First-principles data

Q: What does RPBE give for La$_2$FeAlO$_6$ in P4/mmm?
A: The magnetic moment is 0.30 μB/atom.